Computed values

According to DFT-PBEsol, Ni5PbGe (space group P4/mmm, tetragonal) has a calculated density of 10.41 g/cm3, a mean nearest-neighbour distance of 2.417 Å, an a of 3.762 Å, a unit-cell edge length c of 6.463 Å and an average first-shell bond length around the Ni site of 2.522 Å.

At the DFT-HSE06 level, scheelite-type SrZnF4 ((100)-plane biaxial strain: +0.5%) shows a calculated band-gap energy of 7.6 eV.